formula, space group, functional, result
hexagonal Pd1 Pt5, "P-6m2, #187", DFT (PBE), DOS within ~0.2 eV of E_F 1.926 states/eV per atom
monoclinic ordered In0.75Ga0.25P, "Cm, #8", DFT (PBEsol), wavenumber of the lowest-lying optical phonon at the Brillouin zone centre (negative if imaginary) 53.85 cm^-1
SnSi2O6, C2, rigid-ion Morse (force field), volume per atom 14.8 A^3/atom
monoclinic N7 Nb2 Ta2 V3, "C2/m, #12", PET-OMAD-S (machine-learned potential), incompressibility 266 GPa